Computed values

Crystal, Symmetry, System, Method, Remark, Result
rhombohedral SrZr(BO3)2, #148, -, DD-r²SCANH with spin-orbit coupling, -, excess of the smallest direct bandgap over the fundamental bandgap at the DD-r2SCANH level 0.00 eV
orthorhombic AgZn2InSe4, #31, -, r²SCAN+rVV10, -, G-modulus 20 GPa; Young modulus 53 GPa
trigonal MnFeIn2O6, #157, -, r²SCAN+U, -, G-modulus 68 GPa; Young modulus 181 GPa
monoclinic AcSbS3, #14, -, r²SCAN+rVV10, -, crystallographic density Dx 5.91 g/cm^3; energy above the lowest-energy combination of other phases -8 meV/atom; E_coh per atom 4.62 eV atom⁻¹
SnV3O8, P1, -, a test of r²SCAN+U's magnetic order (no splitting calculated), not an altermagnet, average altermagnetic spin splitting (HSE06) 0.000 eV
tetragonal Fe2O(O2)2, #97, -, r²SCAN+U, -, calculated energy band gap 2.30 eV
VBrF2, P4/mmm, -, r²SCAN+U, -, total magnetic moment per atom 0.00 μB/atom
tetragonal vanadium phosphide, #109, -, r²SCAN+rVV10, -, total magnetic moment per atom 0.00 μB/atom
monoclinic MgGa2TiO6, #13, -, r²SCAN+rVV10, -, crystallographic density Dx 4.91 g/cm^3; energy above the lowest-energy combination of other phases 16 meV/atom; E_coh per atom 5.70 eV atom⁻¹
monoclinic BiOS, #11, -, r²SCAN+rVV10, -, average volume per atom 19.5 Å³ per atom
trigonal Rb6Ti7Te14, #147, -, r²SCAN, -, average volume per atom 32.7 Å³ per atom
hexagonal La3PdInS7, #173, -, r²SCAN, -, maximum on-site magnetic moment 0.82 Bohr magnetons; saturation magnetization 0.08 T; ferromagnetic stabilization energy relative to the lowest competing magnetic order 1 meV per magnetic atom
triclinic Sr2MgSO6, #2, -, "the learned potential PET-MAD, at its own relaxed structure and not DFT's", -, "equilibrium volume predicted by a machine-learned interatomic potential 13.97 Å³ per atom; E_f (MLIP energies, MLIP-relaxed geometries) -2.505 eV atom⁻¹; ML-potential decomposition energy (negative if stable, all structures relaxed with the same potential) 150 meV/atom"
inverse spinel FeGa2O4, #74, -, r²SCAN+U, -, crystallographic density Dx 5.90 g/cm^3
rhombohedral CeY2Fe9 (0001) surface, #166, -, r²SCAN, -, work function φ 2.85 eV
HfTiMn4, Cmc21, "double counting: fixed, bands: pbesol, kelvin: 600", "PBEsol+DMFT at 600 K with a fixed double counting, paramagnetic", -, "Eg (DMFT, paramagnetic) 0.0 eV; DFT+DMFT mass enhancement factor 2.43; Sommerfeld constant per formula unit calculated within DMFT 63.9 mJ/(mol K²); largest long-lived local moment of the paramagnet along a single axis from dynamical mean-field theory 1.40 Bohr magnetons; maximum DMFT instantaneous local moment √⟨m_z²⟩ 2.50 Bohr magnetons"
rhombohedral Fe7CoAlSn, #160, -, r²SCAN, -, crystallographic density Dx 7.84 g/cm^3; energy above the lowest-energy combination of other phases 86 meV/atom; E_coh per atom 4.47 eV atom⁻¹; electronic density of states at the Fermi level N(EF) 0.71 per eV per atom
cubic In3GaO6, #206, -, HSE, -, "calculated smallest direct band-gap energy Eg,dir 2.83 eV"
antiperovskite Sr3SbN, #221, -, r²SCAN, -, crystallographic density Dx 4.75 g/cm^3; energy above the lowest-energy combination of other phases -98 meV/atom
Ni3(PO4)2, P21/c, -, r²SCAN, -, total magnetic moment per atom 0.00 μB/atom
orthorhombic Cs4SnGe8, #31, -, r²SCAN, -, crystallographic density Dx 4.16 g/cm^3; energy above the lowest-energy combination of other phases 5 meV/atom; E_coh per atom 3.06 eV atom⁻¹
monoclinic CaCu4O3, #7, -, r²SCAN, -, total magnetic moment per atom 0.00 μB/atom
AgZnAlO3, P21, -, r²SCAN, -, total magnetic moment per atom 0.00 μB/atom
hexagonal CuMnOSe, #186, -, r²SCAN+rVV10, -, ΔHf -0.93 eV atom⁻¹
trigonal MgTiTeO6, #149, -, r²SCAN+U, -, bulk modulus K 130 GPa
tetragonal Y3AlN4, #114, -, r²SCAN, -, ΔHf -1.55 eV atom⁻¹
L12 TiZn3, -, -, r²SCAN, -, ΔHf -0.22 eV atom⁻¹
triclinic CrMoO5, #2, -, r²SCAN+U, -, crystallographic density Dx 3.86 g/cm^3; energy above the lowest-energy combination of other phases 83 meV/atom
tetragonal Fe2ZrO4, #82, -, a test of r²SCAN's magnetic order (no splitting calculated), not an altermagnet, average altermagnetic spin splitting (HSE06) 0.000 eV
Ti7Ga, Fm-3m, -, r²SCAN, -, ΔHf -0.08 eV atom⁻¹
cubic Ba2MgIrO6, #225, -, r²SCAN, -, decomposition energy per O2 released 4.05 eV per molecule; first-step weight loss due to O2 release 4.5 %
NaBaGeTaO6, F-43m, (211) surface, r²SCAN, may be polar, surface formation energy 1.71 J m-2